Relaxed structures from a DFT study of an N dangling bond (backed by two Ga and one Al) near the interface of Si3N4 on the polar faces of Al0.25Ga0.75N

They can include metastable forms and reference structures, such as a clean host or a free molecule. Learned potentials proposed many of the starting structures, and made any amorphous part.

A reaction's end (Al20Ga55H22N146Si50, charge +1), relaxed in r2SCAN:
293
Lattice="11.4786 0 0 -0.4415 11.4701 0 -0.3003 -0.2072 23.7841" pbc="T T T"
H 7.227 10.483 0.029
N 10.205 1.208 0.472
N 0.03 6.62 0.53
N 7.055 2.063 0.745
N 9.19 4.447 0.67
N 4.079 10.951 0.677
N 3.847 2.699 0.821
N 0.754 3.52 0.831
N 6.094 5.027 0.759
N 2.068 8.845 0.819
N 10.576 9.664 0.797
N 1.623 0.404 0.931
N 3.106 5.798 0.934
N 8.295 7.393 0.908
N 5.243 8.042 0.895
H 5.067 11.033 0.899
N 7.503 10.453 1.002
Ga 8.833 2.583 1.226
Al 0.411 1.682 1.347
Ga 10.139 7.849 1.324
Al 9.316 10.963 1.297
Ga 3.32 0.918 1.442
Ga 5.69 3.207 1.402
Ga 2.586 4.09 1.447
Ga 10.969 4.884 1.394
Ga 7.834 5.592 1.437
Al 4.769 6.259 1.44
Ga 1.766 7.007 1.372
Al 0.838 10.174 1.405
Ga 6.982 8.65 1.531
Ga 3.818 9.207 1.494
Ga 7.022 0.505 1.662
N 8.802 2.522 3.247
N 9.239 10.94 3.218
N 0.371 1.754 3.263
N 10.976 4.847 3.304
N 10.109 7.843 3.282
N 0.871 10.074 3.313
N 6.574 0.234 3.442
N 3.506 0.952 3.369
N 5.673 3.323 3.354
N 2.587 4.052 3.393
N 7.831 5.552 3.359
N 4.831 6.332 3.359
N 1.742 7.107 3.365
N 6.954 8.624 3.438
N 3.9 9.316 3.403
Ga 1.69 0.441 3.924
Ga 10.114 1.246 3.946
Al 3.048 5.826 3.925
Ga 10.561 9.644 3.931
Ga 7.016 2.078 4.014
Ga 3.91 2.756 3.993
Ga 0.815 3.519 3.966
Ga 9.216 4.301 3.955
Al 6.094 5.068 3.974
Ga -0.028 6.609 3.994
Ga 8.34 7.344 3.974
Al 5.225 8.077 4.012
Al 2.136 8.85 4.001
Ga 7.497 10.407 4.018
Ga 4.345 11.139 4.023
N 3.006 5.843 5.844
N 1.704 0.46 5.887
N 10.105 1.229 5.892
N 6.999 1.971 5.939
N 3.905 2.75 5.926
N 0.782 3.545 5.915
N 9.26 4.303 5.898
N 6.112 5.045 5.854
N -0.025 6.561 5.938
N 8.341 7.363 5.905
N 5.2 8.132 5.885
N 2.172 8.852 5.893
N 10.544 9.653 5.876
N 7.437 10.453 5.94
N 4.383 11.129 5.966
Al 6.556 0.213 6.544
Ga 8.784 2.507 6.535
Ga 2.575 4.052 6.528
Al 10.992 4.804 6.526
Ga 7.88 5.56 6.502
Ga 4.779 6.322 6.521
Al 1.728 7.094 6.495
Ga 10.119 7.875 6.536
Ga 6.982 8.636 6.519
Al 3.902 9.366 6.525
Ga 3.463 0.963 6.566
Ga 0.396 1.74 6.563
Ga 5.668 3.273 6.556
Ga 0.84 10.145 6.555
Ga 9.229 10.919 6.559
N 6.541 0.216 8.438
N 10.997 4.791 8.416
N 7.832 5.554 8.431
N 1.731 7.096 8.379
N 3.928 9.331 8.409
N 3.429 1.001 8.521
N 0.424 1.7 8.527
N 8.767 2.503 8.464
N 5.634 3.287 8.5
N 2.616 4.006 8.482
N 4.832 6.317 8.473
N 10.111 7.912 8.471
N 6.949 8.625 8.452
N 0.852 10.192 8.52
N 9.22 10.916 8.499
Ga 9.206 4.316 9.037
Ga -0.034 6.603 9.03
Ga 8.321 7.359 9.021
Al 5.225 8.091 9.034
Ga 10.096 1.236 9.122
Ga 6.986 1.999 9.1
Al 3.901 2.756 9.11
Ga 0.846 3.518 9.138
Al 6.112 5.036 9.058
Ga 3.025 5.814 9.093
Ga 2.159 8.857 9.115
Ga 7.434 10.408 9.092
Ga 4.313 11.134 9.073
Al 1.724 0.453 9.173
Ga 10.566 9.692 9.198
N 6.13 5.002 10.946
N -0.016 6.642 10.948
N 8.345 7.382 10.925
N 5.211 8.088 10.916
N 3.904 2.764 11.004
N 9.195 4.314 10.954
N 2.966 5.841 11.035
N 7.433 10.412 11.047
N 4.263 11.049 11.007
N 1.69 0.455 11.094
N 10.072 1.295 11.059
N 7.041 1.981 11.065
N 0.819 3.494 11.131
N 2.182 8.805 11.077
N 10.56 9.755 11.21
Ga 10.968 4.867 11.53
Ga 6.466 0.167 11.592
Al 8.788 2.579 11.582
Ga 5.671 3.23 11.635
Ga 7.861 5.621 11.586
Ga 4.783 6.273 11.557
Ga 10.1 7.901 11.605
Ga 6.983 8.597 11.565
Al 3.929 9.268 11.61
Ga 3.477 0.969 11.716
Al 0.355 1.706 11.659
Al 1.67 7.07 11.675
Ga 2.604 4.057 11.783
Ga 9.132 11.025 11.764
Ga 0.946 10.116 11.868
H 0.23 1.506 13.235
H 3.724 1.127 13.293
N 6.087 0.006 13.42
N 8.937 2.946 13.386
N 6.975 8.284 13.449
N 10.789 5.201 13.453
N 8.069 5.771 13.498
N 5.002 6.11 13.451
N 1.39 7.151 13.544
N 9.989 7.819 13.495
N 4.054 8.694 13.554
N 5.572 3.143 13.724
N 2.947 4.276 13.654
N 9.015 -0.004 13.801
N 1.572 9.833 13.806
H 6.544 3.394 13.944
H -0.022 4.534 13.873
Si 9.142 4.566 13.935
H 4.257 9.628 13.949
Si 8.391 7.416 14.003
Si 5.484 7.619 14.04
Si -0.218 6.84 14.113
Si 4.55 4.657 14.208
H 0.435 2.649 14.289
Si 2.378 8.344 14.308
Si 5.597 1.343 14.442
H 9.314 10.972 14.355
Si 6.95 11.182 14.482
Si 8.83 1.722 14.565
N 0.543 3.386 15
N 7.251 1.384 15.144
Si 2.165 3.897 15.113
Si 0.887 10.607 15.096
N 1.517 0.808 15.37
N 10.66 10.649 15.519
N 9.194 4.319 15.603
N 3.365 2.739 15.703
N 8.457 7.856 15.71
N 4.649 0.463 15.766
N 10.084 1.835 15.769
N 5.682 7.652 15.752
N 6.58 10.175 15.785
N 4.703 4.839 15.94
N -0.391 6.789 15.865
Si 10.608 3.455 16.023
N 2.8 8.044 15.998
Si -0.109 0.808 16.125
Si 3.014 1.179 16.136
H 9.035 5.114 16.208
N 1.94 5.252 16.239
Si 7.028 8.587 16.288
Si 9.796 7.58 16.741
Si 4.364 7.927 16.742
N 1.273 10.022 16.734
Si 4.532 3.348 16.833
Si 5.256 10.861 16.767
H 6.415 2.068 16.913
Si 3.433 5.396 17.041
Si 0.489 5.747 16.998
Si -0.378 10.194 17.136
Si 2.496 9.161 17.429
N 4.235 9.574 17.382
N 11.065 4.205 17.467
N 5.693 2.37 17.575
H 6.794 6.043 17.688
N 2.58 1.356 17.784
N 10.289 8.913 17.783
N -0.156 0.31 17.853
N 9.385 6.432 17.937
N 4.043 6.701 17.945
N 6.847 0.119 18.023
N 3.485 4.01 18.049
N 7.076 8.764 18.004
H 1.996 0.63 18.173
N 0.59 6.737 18.44
H 8.754 2.132 18.454
Si 7.915 5.987 18.639
Si 7.361 10.357 18.727
Si 2.649 2.742 18.777
Si 10.051 3.882 18.9
Si 5.92 1.277 18.992
N 9.627 2.2 18.975
N 8.342 4.423 19.188
Si 10.551 6.509 19.22
N 2.085 8.843 19.16
Si 10.347 0.679 19.261
N 8.962 10.667 19.355
Si 10.093 9.293 19.479
Si 6.492 8.118 19.559
Si 4.259 6.272 19.661
N 4.964 -0.058 19.793
N 1.273 3.028 19.812
Si 1.593 7.265 19.779
N 10.909 4.975 19.934
N 3.778 2.323 19.982
N 5.415 4.904 20.02
N 2.552 5.858 20.124
N 7.485 6.856 20.097
N 4.882 7.92 20.11
N 6.384 2.472 20.227
N 9.885 7.772 20.166
N 6.619 9.752 20.167
N 2.122 0.319 20.343
Si 7.1 4.041 20.284
N -0.047 9.888 20.433
Si 1.688 10.062 20.385
Si 1.109 4.655 20.457
Si 3.752 0.757 20.61
Si 4.883 3.372 20.603
Si 4.768 9.723 20.613
Si 1.111 1.597 20.893
N 10.971 0.935 20.99
H -0.405 10.698 20.955
Si 8.678 7.375 21.313
N 0.695 7.371 21.409
H 0.15 8.233 21.363
N 3.1 9.844 21.472
Si 7.231 10.082 21.769
N 8.348 0.274 22.018
N 7.343 4.319 22.029
N 0.765 4.828 22.177
N 9.537 6.038 22.211
N 8.178 8.74 22.18
H 7.537 0.848 22.275
N 4.041 0.922 22.305
Si 9.795 1.257 22.35
N 4.511 3.632 22.269
N 5.49 10.135 22.259
N 1.657 2.291 22.387
N 10.094 3.036 22.379
H 5.459 6.139 22.39
Si -0.171 6.243 22.485
Si 8.955 4.418 22.669
Si 3.963 10.783 22.698
Si 5.761 4.749 22.783
Si 3.415 2.402 22.877
Si 0.365 3.349 22.888
H 1.848 8.613 23.582
H 10.227 9.431 23.556
H 7.942 7.351 23.68
H 4.969 7.893 23.657

A reaction's end (Al20Ga55H22N146Si50, charge +1), relaxed in r2SCAN:
293
Lattice="11.4786 0 0 -0.4415 11.4701 0 -0.3003 -0.2072 23.7841" pbc="T T T"
H 7.256 10.333 0.007
N 10.193 1.205 0.468
N 0.039 6.63 0.535
N 9.17 4.407 0.672
N 6.986 1.983 0.765
N 3.827 2.724 0.821
N 0.748 3.527 0.83
N 6.084 5.029 0.753
N 3.086 5.808 0.841
N 2.125 8.902 0.823
N 10.558 9.683 0.803
N 4.301 11.085 0.767
N 1.633 0.422 0.928
N 8.294 7.373 0.901
N 5.235 8.047 0.883
N 7.461 10.428 0.991
Ga 8.738 2.495 1.235
Al 0.394 1.673 1.346
Ga 10.123 7.867 1.32
Al 9.243 10.972 1.3
Ga 6.533 0.284 1.416
Ga 3.356 0.889 1.427
Ga 5.692 3.185 1.39
Ga 10.936 4.87 1.395
Ga 7.839 5.574 1.435
Al 4.816 6.286 1.439
Ga 1.725 7.101 1.398
Al 0.829 10.198 1.399
Ga 2.549 4.027 1.473
Ga 6.988 8.642 1.528
Ga 3.902 9.347 1.485
N 8.785 2.516 3.24
N 9.223 10.938 3.217
N 0.358 1.759 3.259
N 5.656 3.322 3.342
N 10.959 4.847 3.302
N 4.785 6.321 3.328
N 1.749 7.097 3.342
N 10.101 7.842 3.277
N 0.858 10.072 3.306
N 6.522 0.209 3.36
N 3.484 0.961 3.37
N 2.577 4.085 3.379
N 7.813 5.551 3.354
N 6.938 8.61 3.433
N 3.891 9.323 3.404
Ga 1.68 0.445 3.917
Ga 10.093 1.242 3.935
Ga 6.995 2.013 3.929
Ga 9.191 4.285 3.948
Ga 10.541 9.653 3.923
Ga 3.905 2.753 3.985
Ga 0.792 3.519 3.965
Al 6.079 5.053 3.962
Al 3.034 5.829 3.976
Ga -0.046 6.606 3.988
Ga 8.327 7.345 3.97
Al 5.207 8.084 4.001
Al 2.136 8.863 3.99
Ga 7.45 10.436 3.962
Ga 4.341 11.151 4.029
N 6.096 5.049 5.841
N 1.69 0.459 5.882
N 10.093 1.229 5.883
N 6.982 1.961 5.893
N 3.888 2.755 5.917
N 0.775 3.546 5.909
N 9.248 4.302 5.891
N 2.993 5.845 5.862
N -0.03 6.561 5.928
N 8.332 7.361 5.9
N 5.185 8.125 5.875
N 2.159 8.847 5.883
N 10.533 9.652 5.87
N 7.417 10.456 5.909
N 4.364 11.129 5.974
Al 6.543 0.214 6.528
Ga 8.758 2.5 6.511
Ga 5.665 3.262 6.532
Ga 2.563 4.046 6.537
Al 10.978 4.803 6.519
Ga 7.868 5.559 6.493
Ga 4.776 6.323 6.529
Al 1.714 7.1 6.504
Ga 10.108 7.877 6.529
Ga 6.973 8.644 6.5
Al 3.89 9.365 6.519
Ga 0.826 10.145 6.548
Ga 9.207 10.917 6.539
Ga 3.449 0.964 6.562
Ga 0.38 1.736 6.556
N 6.534 0.216 8.427
N 8.755 2.502 8.448
N 10.99 4.791 8.41
N 7.823 5.553 8.424
N 1.722 7.097 8.383
N 6.941 8.625 8.439
N 3.919 9.328 8.405
N 3.42 1.002 8.518
N 0.415 1.701 8.521
N 5.627 3.285 8.484
N 2.608 4.006 8.485
N 4.825 6.316 8.476
N 10.104 7.91 8.466
N 0.844 10.191 8.515
N 9.21 10.914 8.486
Ga 9.197 4.312 9.028
Ga -0.044 6.603 9.03
Ga 8.312 7.36 9.014
Al 5.22 8.093 9.032
Ga 10.084 1.235 9.109
Ga 6.978 1.998 9.091
Al 3.897 2.756 9.106
Ga 0.837 3.516 9.137
Al 6.106 5.032 9.053
Ga 3.018 5.815 9.096
Ga 2.152 8.86 9.117
Ga 7.425 10.409 9.082
Ga 4.308 11.134 9.064
Al 1.715 0.454 9.168
Ga 10.556 9.693 9.189
N 9.193 4.313 10.948
N 6.127 5.001 10.943
N -0.019 6.642 10.948
N 8.342 7.381 10.92
N 5.21 8.088 10.915
N 3.902 2.764 11.002
N 2.964 5.841 11.038
N 7.429 10.411 11.041
N 4.261 11.049 11.002
N 1.685 0.454 11.091
N 10.067 1.296 11.05
N 7.038 1.981 11.059
N 0.816 3.495 11.131
N 2.179 8.807 11.079
N 10.557 9.754 11.204
Ga 10.965 4.867 11.529
Ga 6.464 0.167 11.588
Al 8.785 2.579 11.579
Ga 5.669 3.229 11.633
Ga 7.859 5.62 11.583
Ga 4.783 6.273 11.558
Ga 10.097 7.901 11.602
Ga 6.983 8.597 11.563
Al 3.928 9.269 11.609
Ga 3.474 0.968 11.711
Al 0.35 1.706 11.656
Al 1.669 7.071 11.677
Ga 2.603 4.056 11.785
Ga 9.129 11.025 11.756
Ga 0.942 10.117 11.868
H 0.225 1.507 13.233
H 3.721 1.122 13.289
N 6.093 0.007 13.419
N 8.941 2.946 13.385
N 6.98 8.284 13.45
N 10.793 5.201 13.454
N 8.074 5.771 13.497
N 5.006 6.111 13.453
N 1.395 7.151 13.548
N 9.992 7.819 13.495
N 4.057 8.694 13.556
N 5.576 3.142 13.725
N 2.953 4.274 13.657
N 9.022 -0.004 13.799
N 1.573 9.832 13.813
H 6.549 3.393 13.941
H -0.017 4.535 13.872
Si 9.146 4.566 13.935
Si 8.395 7.416 14.005
Si 5.489 7.62 14.042
H 4.261 9.629 13.95
Si -0.213 6.842 14.115
Si 4.556 4.656 14.211
H 0.441 2.652 14.296
Si 2.382 8.345 14.314
Si 5.605 1.343 14.444
H 9.32 10.97 14.351
Si 6.957 11.182 14.481
Si 8.838 1.721 14.565
N 0.55 3.389 15.006
N 7.259 1.383 15.144
Si 2.172 3.897 15.119
Si 0.895 10.606 15.106
N 1.524 0.808 15.376
N 10.669 10.649 15.531
N 9.201 4.322 15.604
N 3.37 2.74 15.711
N 8.466 7.856 15.714
N 4.658 0.465 15.769
N 10.092 1.837 15.771
N 5.689 7.654 15.755
N 6.589 10.177 15.787
N 4.712 4.837 15.944
N -0.381 6.793 15.87
Si 10.614 3.459 16.029
N 2.807 8.048 16.006
Si -0.102 0.81 16.132
Si 3.023 1.178 16.141
H 9.039 5.116 16.208
N 1.951 5.253 16.247
Si 7.036 8.588 16.292
Si 9.807 7.586 16.747
Si 4.371 7.931 16.745
N 1.284 10.026 16.75
Si 4.542 3.347 16.838
Si 5.268 10.864 16.773
H 6.424 2.066 16.922
Si 3.445 5.395 17.049
Si 0.502 5.752 17.002
Si -0.366 10.199 17.149
Si 2.509 9.169 17.447
N 4.246 9.577 17.389
N 11.073 4.211 17.473
N 5.702 2.369 17.583
H 6.811 6.046 17.692
N 2.597 1.351 17.793
N 10.305 8.915 17.796
N -0.146 0.316 17.861
N 9.401 6.436 17.943
N 6.86 0.121 18.03
N 4.053 6.704 17.951
N 7.086 8.766 18.007
N 3.497 4.009 18.058
H 2.027 0.619 18.19
N 0.611 6.74 18.448
H 8.764 2.137 18.468
Si 7.93 5.994 18.645
Si 7.376 10.359 18.732
Si 2.666 2.736 18.786
Si 10.065 3.885 18.909
Si 5.928 1.276 19.003
N 9.639 2.205 18.985
N 8.357 4.43 19.198
Si 10.569 6.512 19.224
N 2.108 8.851 19.19
Si 10.359 0.682 19.271
N 8.98 10.668 19.366
Si 10.116 9.296 19.497
Si 6.502 8.126 19.567
Si 4.277 6.285 19.667
N 4.981 -0.056 19.81
N 1.288 3.03 19.818
Si 1.61 7.272 19.79
N 10.929 4.979 19.945
N 3.788 2.317 19.996
N 5.427 4.912 20.025
N 2.57 5.866 20.145
N 7.5 6.864 20.102
N 4.895 7.926 20.126
N 6.387 2.482 20.233
N 9.909 7.769 20.177
N 6.639 9.756 20.171
Si 7.107 4.045 20.284
N 2.142 0.32 20.366
Si 1.718 10.065 20.433
Si 1.128 4.657 20.46
N -0.026 9.887 20.46
Si 3.774 0.75 20.643
Si 4.885 3.381 20.603
Si 4.785 9.74 20.651
Si 1.125 1.597 20.899
N 10.986 0.938 20.996
H -0.387 10.699 20.976
Si 8.694 7.379 21.316
N 0.713 7.375 21.429
H 0.177 8.244 21.386
N 3.139 9.876 21.531
Si 7.264 10.095 21.766
N 8.366 0.286 22.01
N 7.35 4.32 22.03
N 0.8 4.841 22.197
N 9.546 6.031 22.218
N 8.209 8.748 22.179
H 7.561 0.83 22.343
N 4.077 0.945 22.326
N 4.489 3.669 22.268
N 5.533 10.146 22.262
Si 9.807 1.256 22.36
N 1.664 2.299 22.391
N 10.114 3.043 22.374
H 5.468 6.145 22.395
Si -0.172 6.248 22.485
Si 8.958 4.407 22.681
Si 5.777 4.75 22.777
Si 4.051 10.828 22.799
Si 3.419 2.408 22.88
Si 0.364 3.35 22.884
H 2.728 5.557 23.602
H 4.981 7.922 23.647
H 1.891 8.679 23.584
H 10.199 9.453 23.562
H 7.94 7.332 23.674

A reaction's end (Al20Ga55H22N146Si50, charge +1), relaxed in r2SCAN:
293
Lattice="11.4786 0 0 -0.4415 11.4701 0 -0.3003 -0.2072 23.7841" pbc="T T T"
H 7.258 10.332 0.007
N 10.193 1.206 0.468
N 0.039 6.63 0.535
N 9.171 4.408 0.672
N 6.987 1.984 0.766
N 3.827 2.724 0.822
N 0.748 3.528 0.83
N 6.084 5.03 0.754
N 3.087 5.808 0.841
N 2.125 8.902 0.823
N 10.558 9.684 0.803
N 4.301 11.085 0.767
N 1.633 0.422 0.928
N 8.294 7.373 0.901
N 5.235 8.048 0.883
N 7.462 10.428 0.992
Ga 8.738 2.495 1.235
Al 0.394 1.673 1.346
Ga 10.123 7.867 1.32
Al 9.243 10.972 1.3
Ga 6.534 0.284 1.416
Ga 3.356 0.889 1.427
Ga 5.692 3.186 1.39
Ga 10.936 4.871 1.396
Ga 7.839 5.574 1.436
Al 4.816 6.286 1.439
Ga 1.725 7.101 1.399
Al 0.83 10.198 1.399
Ga 2.549 4.027 1.473
Ga 6.988 8.642 1.529
Ga 3.902 9.347 1.485
N 8.785 2.517 3.24
N 9.224 10.939 3.218
N 0.358 1.76 3.259
N 5.656 3.323 3.342
N 10.959 4.847 3.303
N 4.785 6.321 3.328
N 1.749 7.097 3.343
N 10.101 7.843 3.277
N 0.858 10.073 3.306
N 6.522 0.209 3.36
N 3.485 0.962 3.37
N 2.577 4.085 3.38
N 7.813 5.551 3.354
N 6.938 8.61 3.433
N 3.891 9.324 3.404
Ga 1.68 0.446 3.917
Ga 10.093 1.243 3.935
Ga 6.996 2.013 3.929
Ga 9.191 4.286 3.948
Ga 10.542 9.653 3.924
Ga 3.905 2.754 3.985
Ga 0.793 3.52 3.965
Al 6.079 5.054 3.963
Al 3.035 5.83 3.976
Ga -0.046 6.607 3.988
Ga 8.327 7.345 3.971
Al 5.207 8.084 4.002
Al 2.136 8.863 3.99
Ga 7.451 10.436 3.962
Ga 4.341 11.151 4.029
N 6.096 5.049 5.842
N 1.69 0.46 5.882
N 10.093 1.229 5.883
N 6.982 1.961 5.893
N 3.888 2.755 5.918
N 0.775 3.547 5.909
N 9.248 4.303 5.891
N 2.993 5.846 5.862
N -0.03 6.561 5.928
N 8.332 7.362 5.901
N 5.185 8.125 5.875
N 2.159 8.848 5.883
N 10.533 9.653 5.87
N 7.417 10.456 5.909
N 4.364 11.13 5.974
Al 6.544 0.214 6.528
Ga 8.758 2.5 6.511
Ga 5.665 3.262 6.532
Ga 2.564 4.046 6.537
Al 10.979 4.803 6.52
Ga 7.868 5.56 6.494
Ga 4.776 6.324 6.53
Al 1.714 7.101 6.504
Ga 10.108 7.877 6.53
Ga 6.973 8.645 6.5
Al 3.89 9.365 6.52
Ga 0.826 10.146 6.548
Ga 9.207 10.918 6.539
Ga 3.449 0.964 6.562
Ga 0.38 1.737 6.557
N 6.534 0.216 8.428
N 8.755 2.503 8.448
N 10.99 4.791 8.41
N 7.823 5.554 8.424
N 1.723 7.098 8.383
N 6.941 8.626 8.44
N 3.919 9.329 8.405
N 3.42 1.003 8.519
N 0.415 1.702 8.521
N 5.628 3.286 8.484
N 2.608 4.007 8.485
N 4.825 6.317 8.476
N 10.104 7.911 8.466
N 0.845 10.192 8.515
N 9.21 10.915 8.486
Ga 9.197 4.312 9.028
Ga -0.043 6.603 9.031
Ga 8.312 7.36 9.014
Al 5.22 8.093 9.033
Ga 10.085 1.236 9.11
Ga 6.978 1.998 9.091
Al 3.897 2.756 9.106
Ga 0.837 3.517 9.137
Al 6.106 5.032 9.053
Ga 3.018 5.816 9.096
Ga 2.152 8.86 9.117
Ga 7.426 10.409 9.083
Ga 4.308 11.134 9.065
Al 1.715 0.454 9.168
Ga 10.557 9.694 9.19
N 9.193 4.314 10.948
N 6.127 5.001 10.943
N -0.018 6.642 10.949
N 8.342 7.381 10.92
N 5.21 8.088 10.915
N 3.902 2.765 11.002
N 2.964 5.841 11.038
N 7.429 10.412 11.041
N 4.261 11.05 11.002
N 1.685 0.455 11.091
N 10.067 1.296 11.051
N 7.038 1.981 11.059
N 0.816 3.495 11.131
N 2.179 8.807 11.079
N 10.557 9.755 11.205
Ga 10.965 4.867 11.529
Ga 6.464 0.168 11.588
Al 8.785 2.58 11.579
Ga 5.669 3.229 11.633
Ga 7.859 5.621 11.584
Ga 4.783 6.273 11.558
Ga 10.097 7.901 11.603
Ga 6.983 8.597 11.564
Al 3.928 9.269 11.609
Ga 3.474 0.968 11.711
Al 0.35 1.706 11.656
Al 1.669 7.071 11.677
Ga 2.603 4.057 11.785
Ga 9.129 11.026 11.756
Ga 0.942 10.118 11.869
H 0.226 1.507 13.233
H 3.717 1.123 13.289
N 6.093 0.008 13.419
N 8.942 2.946 13.386
N 10.793 5.201 13.454
N 8.074 5.771 13.498
N 5.007 6.111 13.454
N 1.395 7.151 13.548
N 9.993 7.819 13.495
N 6.98 8.285 13.45
N 4.058 8.695 13.556
N 5.576 3.142 13.725
N 2.953 4.275 13.658
N 9.023 -0.003 13.8
N 1.574 9.833 13.813
H 6.55 3.393 13.94
H -0.017 4.535 13.873
Si 9.146 4.566 13.936
Si 8.396 7.416 14.005
Si 5.489 7.62 14.042
H 4.261 9.63 13.95
Si -0.213 6.842 14.115
Si 4.557 4.657 14.211
H 0.441 2.653 14.296
Si 2.383 8.345 14.314
Si 5.607 1.344 14.446
H 9.321 10.971 14.351
Si 6.958 11.182 14.481
Si 8.839 1.722 14.565
N 0.551 3.39 15.007
N 7.26 1.384 15.145
Si 2.173 3.898 15.119
Si 0.896 10.607 15.106
N 1.525 0.809 15.376
N 10.669 10.649 15.531
N 9.202 4.322 15.605
N 3.371 2.741 15.712
N 8.466 7.857 15.714
N 4.659 0.466 15.77
N 10.092 1.838 15.772
N 5.689 7.655 15.755
N 6.589 10.177 15.788
N 4.712 4.838 15.945
N -0.38 6.793 15.87
Si 10.615 3.459 16.03
N 2.807 8.049 16.007
Si -0.101 0.81 16.133
Si 3.024 1.178 16.142
H 9.04 5.118 16.208
N 1.952 5.253 16.247
Si 7.037 8.589 16.293
Si 9.808 7.586 16.747
Si 4.371 7.932 16.746
N 1.285 10.027 16.75
Si 4.542 3.347 16.839
Si 5.269 10.865 16.774
H 6.426 2.068 16.922
Si 3.446 5.396 17.049
Si 0.502 5.752 17.003
Si -0.366 10.2 17.149
Si 2.51 9.169 17.447
N 4.247 9.577 17.389
N 11.074 4.211 17.473
N 5.703 2.37 17.583
H 6.811 6.045 17.693
N 2.597 1.351 17.793
N 10.305 8.915 17.796
N -0.145 0.317 17.862
N 9.402 6.436 17.944
N 6.861 0.122 18.03
N 4.053 6.704 17.952
N 7.087 8.766 18.008
N 3.498 4.009 18.059
H 2.029 0.619 18.19
N 0.612 6.741 18.448
H 8.764 2.138 18.47
Si 7.931 5.994 18.646
Si 7.377 10.359 18.732
Si 2.666 2.737 18.787
Si 10.066 3.885 18.91
Si 5.928 1.276 19.004
N 9.64 2.205 18.984
N 8.358 4.43 19.199
Si 10.569 6.512 19.224
N 2.109 8.852 19.19
Si 10.36 0.683 19.271
N 8.98 10.668 19.366
Si 10.116 9.296 19.497
Si 6.503 8.127 19.568
Si 4.277 6.285 19.668
N 4.982 -0.055 19.81
N 1.288 3.031 19.818
Si 1.61 7.272 19.791
N 10.929 4.98 19.946
N 3.788 2.318 19.997
N 5.428 4.912 20.026
N 2.571 5.866 20.145
N 7.501 6.865 20.102
N 4.896 7.926 20.127
N 6.388 2.482 20.234
N 9.91 7.77 20.177
N 6.64 9.756 20.172
Si 7.108 4.045 20.285
N 2.142 0.32 20.366
Si 1.718 10.066 20.433
Si 1.129 4.658 20.46
N -0.025 9.887 20.461
Si 3.774 0.75 20.643
Si 4.885 3.381 20.604
Si 4.785 9.74 20.651
Si 1.125 1.597 20.899
N 10.986 0.939 20.997
H -0.386 10.7 20.976
Si 8.695 7.38 21.317
N 0.714 7.376 21.43
H 0.178 8.245 21.387
N 3.139 9.877 21.531
Si 7.264 10.096 21.767
N 8.367 0.287 22.011
N 7.35 4.321 22.03
N 0.8 4.842 22.197
N 9.546 6.032 22.219
N 8.209 8.749 22.18
H 7.561 0.832 22.343
N 4.078 0.946 22.326
N 4.49 3.669 22.269
N 5.534 10.147 22.262
Si 9.808 1.256 22.36
N 1.664 2.3 22.391
N 10.114 3.044 22.375
H 5.467 6.146 22.395
Si -0.171 6.249 22.485
Si 8.959 4.408 22.681
Si 5.777 4.75 22.777
Si 4.052 10.829 22.799
Si 3.419 2.408 22.88
Si 0.365 3.35 22.884
H 2.728 5.558 23.603
H 4.982 7.923 23.648
H 1.891 8.679 23.584
H 10.199 9.453 23.563
H 7.94 7.332 23.674
